Calculated properties

* diamond cubic Si (Fd-3m), In on Si's site, charge 0, spin 1/2, about Cs symmetry, nucleus: Si with 4 Si at 2.35 to 2.36 Å, 3.72 Å from the atom with the most spin: DD-PBE0 on HSE06 geometries (remark: the cell is far too small for this state) N↑ − N↓ in the atom's Voronoi cell 0.022 electrons
* 4H-silicon carbide (P63mc), point defect H_i, 4H polytype, charge 0, spin 1/2, about C3v symmetry, nucleus: Si with 4 C at 1.88 to 1.90 Å, 3.65 Å from the atom with the most spin, mean of 3 alike: PBEsol on HSE06 geometries (remark: this charge is never the stable one) N↑ − N↓ in the atom's Voronoi cell 0.007 electrons